| Formula | Symmetry | Case | experiment | Functional | Remark | Result |
|---|---|---|---|---|---|---|
| Co4PtNi15 | P4/mmm | - | - | r2SCAN | - | length of lattice vector a 3.561 Å; unit-cell edge length c 17.16 Å |
| Ga3NAs2 | C2221 | - | - | r2SCAN+rVV10+SOC | - | theoretical maximum gap around the Fermi energy 0.621 eV; theoretical E_gap (HOMO-LUMO) 0.621 eV |
| lanthanum diselenide | P21/c | - | - | LDA | doubtful: it includes the strain energy of another functional's geometry | formation enthalpy -1.8 eV atom⁻¹ |
| Ti3Pt | Pm-3n | Cd substituting for Ti, 16.7% Cd | - | r2SCAN | - | D(E) averaged from about 0.4 eV below to about 0.4 eV above E_F 1.030 states/eV per atom |
| ScHf2Si2 | P4/mbm | (100) slab, 7.0 Å thick film | - | r2SCAN | - | mean nearest-neighbour distance 2.573 Å; slab thickness between the outermost nuclei 5.579 Å; shortest interatomic distance 2.370 Å |
| Ti3V2C5 | C2/m | - | - | HSE06 | - | D(E) averaged from about 0.4 eV below to about 0.4 eV above E_F 0.248 states/eV per atom |
| ordered Cd0.125Zn0.875S0.75Te0.25 | P3m1 | - | - | SevenNet-0+D3(BJ) (machine-learned potential) | - | arithmetic mean of the Voigt and Reuss shear moduli 19.13 GPa; Hill-averaged Young's modulus 52.35 GPa; elastic constant C11 93.02 GPa; elastic constant C12 56.09 GPa; elastic constant C13 46.65 GPa; elastic constant C33 110.6 GPa |
| Ca2RuZn6 | P-3m1 | - | - | HISS | - | D(E) averaged from about 0.2 eV below to about 0.2 eV above E_F 0.330 states/eV per atom |
| CaAl2Te4 | P4/nbm | - | - | r2SCAN | - | theoretical minimum direct energy gap 1.824 eV |
| Ba2HgSb2 | Cmc21 | (100) slab, 7.3 Å thick film | - | HSE06 | - | mean nearest-neighbour distance 3.062 Å; slab thickness between the outermost nuclei 6.693 Å; shortest interatomic distance 2.707 Å |
| SrNiGe2 | R-3m | (11-20) surface, 4.0 Å film | - | LDA | doubtful: it includes the strain energy of another functional's geometry | surface formation energy 1.2 J/m^2 |
| LaMn2BSi2 | P4/mmm | aluminum-for-silicon substitution, sublattice concentration 1/8 | - | r2SCAN | - | length of lattice vector a 3.997 Å; unit-cell edge length c 5.562 Å; average distance from the impurity site to the 6 nearest atoms 2.579 Å; relative change in volume per atom 1.280 % |
| Ca2RuGa3 | P63/mmc | - | - | PBEsol | - | volume per atom 19 Å^3/atom |
| BaMg2N2O8 | P-3 | - | - | PBEsol | - | volume per atom 13 Å^3/atom |
| Bi2STeCl2 | P3m1 | bromine-for-chlorine substitution (site 1 of 2), sublattice concentration 1/8 | - | rVV10 | - | substitutional energy 0.2 eV |
| tritin tetroxide | Pbam | (100) slab, 7.3 Å thick film | Sn3O4 (phase not stated): optical gap 2.62 eV (hydrothermally grown microspheres) | HSE06 | - | theoretical band-gap energy 1.7 eV |
| BiSbSeTe2 | R-3m | free-standing 2D crystal, number of layers: 3 | - | HSE06+D3(BJ) | - | electron effective mass m* 0.09 m₀ |
| karrooite (magnesium dititanate) | Cmcm | gallium-for-magnesium substitution, Ga doping level: 25% | - | PBEsol | doubtful | total spin magnetic moment of the cell 0.344 μB; maximum spin magnetic moment on a single atom 0.035 μB |
| RbKCaH4 | I4mm | (100) slab, 6.6 Å thick film | - | LDA | doubtful: it includes the strain energy of another functional's geometry | surface formation energy 0.4 J/m^2 |
| ZrMnGe2 | P4/nmm | Mo substituting for Mn, 1 in 8 | - | PBEsol | - | D(E) averaged from about 0.4 eV below to about 0.4 eV above E_F 0.486 states/eV per atom; spin polarisation near the Fermi level 16.18 %; maximum spin magnetic moment on a single atom 2.244 μB |
| TiSi4C5 | Imm2 | neutral vacancy on the carbon sublattice (next to 2 Si and 2 Ti), 50-atom host supercell, chemical potentials taken from the elemental phases | - | r2SCAN+rVV10 | doubtful: it includes the strain energy of another functional's geometry | energy of formation 2.2 eV |
| V2CS | R-3m | (11-20) slab, 7.6 Å thick film | - | HISS | doubtful: this k-mesh is coarse for a metal | work function Φ 4.3 eV |
| TiTaFeCo | F-43m | neutral tantalum-on-cobalt antisite defect, calculated in a cell of 32 atoms | - | PBEsol | doubtful | total spin magnetic moment of the cell 10.19 μB |
| V2FeS4 | C2/m | - | - | PET-OMat-S (machine-learned potential) | - | volume per atom 14 Å^3/atom |